First-principles data

Formula & Case & Method & Remark & Adsorption energy (negative if bound) [eV] \\
\hline
3-hexyne adsorbed on amorphous SiO2 with 2.1 OSiMe3 and 2.1 OH per nm² & coverage 0.69 per nm², intact & r²SCAN+rVV10 & not checked against measurements; distant slab atoms move, so it may depend on the cell's size; one small patch, and a learned potential made the glass; the surface is metastable, as it has a lower form; at best metastable, as a reacted form is lower in r2SCAN+rVV10 & -0.67 \\